Simulation summary

compound  space group  system  theory  remark  cleavage energy [J/m2]
rhombohedral CrCl3  R-3, no. 148  sheet, N = 2 layers  rev-vdW-DF2  -  0.23
ReMoS2Se2  Pm, no. 6  sheet, N = 2 layers  r²SCAN+D3(BJ)  -  0.47
Ga3InTe2Se2  Cm, no. 8  sheet, N = 2 layers  SevenNet-l3i5+D3(BJ) (machine-learned potential)  -  0.27
TiSnPtSe6  P312  sheet, 2 layers  r²SCAN+rVV10  -  0.28
ordered SnS0.5Se1.5  Pmn21, no. 31  sheet, 1 monolayer  HSE06+D3  -  0.21
Sn3V2S10  C2/m, no. 12  sheet, N = 2 layers  rVV10  -  0.41
SbAt3  R-3, no. 148  sheet, N = 3 layers  DFT (LDA)  -  0.20
GeSeTe  C2/m  sheet, 1 layer  rVV10  -  0.44
SnSbTe3  P21/m, no. 11  sheet, N = 2 layers  rVV10  -  0.47
BiSbSeTe2  R-3m, no. 166  sheet, 1 monolayer  rVV10  -  0.43
Mg2Ga2S5  P-3m1  sheet, 1 layer  DFT (LDA)  -  0.14
Bi4Sb2S2Te7  P1, no. 1  sheet, 1 monolayer  PET-OMat-S+D3(BJ) (machine-learned potential)  -  0.38
CoPS3  C2/m, no. 12  sheet, 1 monolayer  rev-vdW-DF2  -  0.34
Ge8S3Se3Te2  Cm  sheet, 2 layers  r²SCAN+rVV10  doubtful  0.43
CaOBr  C2/m, no. 12  sheet, N = 2 layers  HSE06+D3  -  0.16
PtV2S6  C2/m  sheet, 1 layer  rVV10  -  0.48